According to PBE0, InNb3O9 (P2_1, #4) has a band gap by PBE0 of 5.05 eV. At the GW (G₀W₀@r²SCAN) level, 9R perovskite BaSiO3 (start: r²SCAN) shows a theoretical band gap of 6.4 eV. According to DFT (r2SCAN), B1 ZnS(331) surface (remark: perhaps lowered by a distortion) has a surface energy of 0.3 J/m2. At the DFT (r2SCAN) level, La3Ag4Si4 (Immm, #71) shows a density of 6.60 g/cm³, an energy above competing phases of 29 meV/atom, a cohesive energy of 4.36 eV/atom and a states at Fermi level of 0.42 per eV per atom. According to DFT (r2SCAN), Ag5Au3S4 (P1, #1) has a volume of 23 Å³/atom. At the a fit to the RPA's screening (on r²SCAN's bands) level, SnSe2 (P21/c) shows an inverse range of the screening of 1.12 Å⁻¹. At the DFT (r2SCAN) level, Sr6ScGa(BO3)6 (R-3, #148) shows an electronic permittivity by r2SCAN of 3.12. According to DFT (r2SCAN), GeSi2O6 (C2, #5) has a theoretical least direct gap of 5.65 eV. According to HSE06+D3, beta-As2Te3 (R-3m) has a net moment of 0.0 μB/atom. At the r²SCAN+rVV10 level, the (0001) surface of Sc2S (R-3m) shows a work function of 4.1 eV. According to DFT (r2SCAN), BiSc6Se3 (P2_1/m, #11) has a shear modulus of 32 GPa and a Young's modulus of 83 GPa. According to r²SCAN+rVV10, Rb3GdBr6 (C2) has a volume of 43 Å³/atom. According to DFT (r2SCAN), K3PdHg2(112) surface (Immm, #71) (remark: perhaps lowered by a distortion) has a surface energy of 0.1 J/m2. According to r²SCAN, against HSE06's band edges, interstitial O in Cd4SeS3 (Pmn21) has a defect's donor level, below the conduction-band bottom of 1.37 eV and a defect's deepest level, from the nearer band edge of 0.64 eV. According to r²SCAN+rVV10, InSn2S4 (P2_1/m, #11) has a density of 5.03 g/cm³, an energy above competing phases of 60 meV/atom, a cohesive energy of 3.65 eV/atom and a states at Fermi level of 0.12 per eV per atom. According to DFT (r2SCAN), Ca2Pt3Sn5(102) surface (Pnma, #62) has a surface energy of 0.8 J/m2.